First-principles data

Q: What does HSE06 give for the α-BaZn<sub>2</sub>As<sub>2</sub>(101) surface (outermost layer As, subsurface Zn, from the bulk band edges)?
A: The IP is 4.30 eV.

Task: estimate the r2SCAN result for the (01-1) surface of AgPdF6 in P-1 (ending in F over F and F, from the bulk band edges).
Answer: IP 8.65 eV

Task: estimate the r2SCAN+rVV10 result for the Cs<sub>3</sub>AsSe<sub>4</sub>(001) surface in Pnma, No. 62 (outermost layer Cs, subsurface Se, 2 Se, As and 2 Cs, from the bulk band edges).
Answer: IP 5.29 eV

Q: What does HSE06 give for the Mg<sub>4</sub>VO<sub>5</sub>(001) surface in I4/m, No. 87 (outermost layer Mg<sub>4</sub>VO<sub>5</sub>, subsurface Mg<sub>4</sub>VO<sub>5</sub>, from the bulk band edges)?
A: The IP is 2.87 eV.